Calculated properties

adsorbate-free Mo(110), surface Mo atom (bonded to 10 Mo, and to Al of the adsorbate; level with the adsorbate-free surface's top heavy atom; one of 3 alike) beside reacted AlHMe2 (split into CH3Al (on Mo), H (on Mo) and CH3 (on Mo)), coverage 0.89 per nm²
functional: r2SCAN+rVV10
remark: other products may be lower
smallest bond length d(Mo–Mo): 2.65 Å
longest Mo–Mo bond length: 3.22 Å
r(Mo_surf–Al_ads): 2.64 Å